Y2TeS (P63/mmc), (11-20) surface, 6.0 Å film by PET-MAD-S 1.6 (machine-learned potential) => surface formation energy 0.9 J/m²
AuAg4Al (Cmmm), (010) surface, 12.5 Å film by HSE06 => work function 4.2 eV
Cu3Nb2O8 (P-1), calcium-for-copper substitution (CaCu) (site 1 of 2), 1 in 6 by BEEF-vdW (remark: not the ground state; doubtful: it includes the strain energy of another functional's geometry) => substitution energy E_sub -5.4 eV
Pt2NiSi4(11-20) surface (R-3m), 3.8 Å film by r²SCAN => average nearest-neighbor distance ⟨d_NN⟩ 2.294 Å, film thickness (nucleus to nucleus) 2.030 Å, shortest interatomic contact 2.208 Å
Ca2Mg4Zn(0001) surface (R-3m), 22.2 Å film by HSEsol (remark: doubtful: it includes the strain energy of another functional's geometry) => surface formation energy 0.7 J/m²
Sc5Al3N8 (P-4) by B3PW91 => calculated widest DOS gap near the Fermi level E_F 4.079 eV, calculated energy gap between occupied and unoccupied states 4.079 eV
Ga6NP3As2 (P1), sulfur-for-phosphorus substitution (SP) (site 1 of 3), 1 in 6 by vdW-DF-C09 => calculated energy gap between occupied and unoccupied states 0.000 eV
SnSiO4(010) surface (Cmmm), 12.9 Å film by r²SCAN => average nearest-neighbor distance ⟨d_NN⟩ 1.844 Å, film thickness (nucleus to nucleus) 12.10 Å, shortest interatomic contact 1.740 Å
ZnAlAsS (Cm) by r²SCAN => G_VRH 40.41 GPa, modulus of elasticity (Hill average) 102.8 GPa, Poisson's ratio from the Hill-averaged bulk and shear moduli 0.271, polycrystalline longitudinal sound velocity 5.749 km/s, transverse acoustic velocity v_T in polycrystalline form 3.220 km/s, Debye temperature from elastic constants 385.3 K
V8W (I4/mmm) by PBEsol => K_0 209 GPa
NiAu6Cu5 (Immm), (001) surface, 11.9 Å film by LDA => work function 5.2 eV
CoNiCu3 (I4mm) by PBEsol => K_0 191 GPa
silicon-III, substitutional sodium (NaSi), 1 in 64 by PET-OMat-S (machine-learned potential) => substitution energy E_sub 2.0 eV
LuSeO3F(010) surface (P21/m), 6.9 Å film by HISS => calculated direct band gap 6.698 eV
NiAu3 (C2/m), manganese-for-nickel substitution (MnNi), 1 in 8 by r²SCAN (remark: doubtful: it includes the strain energy of another functional's geometry) => substitution energy E_sub -1.3 eV
Nb4Co5Sb5 (I-4), neutral cobalt antisite on the antimony site (CoSb) (9-fold site), 28-atom cell by TM => calculated widest DOS gap near the Fermi level E_F 0.299 eV, calculated energy gap between occupied and unoccupied states 0.035 eV
Cd3InAlO6 (R3m), neutral vacant cadmium site (VCd) (site 1 of 3), 33-atom cell, from the pure elements by MACE-MPA-0 (machine-learned potential) => defect formation enthalpy ΔH_f 4.2 eV
BaSrTaNbO6 (F-43m) by HSEsol => D(E) averaged from about 0.4 eV below to about 0.4 eV above E_F 0.223 states/eV per atom
MnPt2Ag (P2/m), copper-for-platinum substitution (CuPt), 1 in 16 by r²SCAN => D(E) averaged from about 0.4 eV below to about 0.4 eV above E_F 0.457 states/eV per atom, total magnetization of the cell 0.000 Bohr magnetons, highest spin magnetic moment among all atomic sites 4.083 Bohr magnetons
SrPdCuAsSb (Cmme), germanium-for-arsenic substitution (GeAs), 1 in 6 by LDA => D(E) averaged from about 0.4 eV below to about 0.4 eV above E_F 0.407 states/eV per atom
Ag3Al5 (P2/m), neutral silver antisite on the aluminum site (AgAl) (next to 4 Ag and 8 Al), 32-atom cell by r²SCAN => average outward breathing displacement of the defect's nearest neighbours 0.014 Å, maximum change in position of a host atom 0.064 Å
Ga3NP2(100) surface (I-4m2), 5.5 Å film by HSE06 => E_vac − E_CBM 4.4 eV
HfTi2GeO8 (Pmm2), nitrogen-for-oxygen substitution (NO) (site 6 of 8), 1 in 32 by SOGGA11-X => calculated widest DOS gap near the Fermi level E_F 5.330 eV, calculated energy gap between occupied and unoccupied states 5.330 eV, total magnetization of the cell 1 Bohr magnetons, highest spin magnetic moment among all atomic sites 0.609 Bohr magnetons
Zr4Sn (Imma), yttrium-for-zirconium substitution (YZr) (11-fold site), 12.5% Y by LDA (VWN) => D(E) averaged from about 0.4 eV below to about 0.4 eV above E_F 1.184 states/eV per atom